Simulation summary

compound; symmetry; system; functional; remark; formation energy [eV]
ZrY₂O₅; C2/c; neutral yttrium vacancy defect, 32-atom supercell, elemental reference states; WC; doubtful: it includes the strain energy of another functional's geometry; 13.25
Ir₃RuSc₄; I4/mmm; neutral ruthenium vacancy defect, 32-atom supercell, elemental reference states; HSE06 hybrid DFT; doubtful: it includes the strain energy of another functional's geometry; 1.74
InNaGe₂O₆ pyroxene; -; neutral germanium vacancy defect, 40-atom supercell, elemental reference states; MACE-MPA-0 (machine-learned potential); -; 8.90
ordered W₀.₅Mo₀.₅O₂; P6̄m2; neutral tungsten vacancy defect, 24-atom supercell at +2% equibiaxial strain parallel to (0001), pure elements as reservoirs; DFT-LDA; doubtful: it includes the strain energy of another functional's geometry; 5.50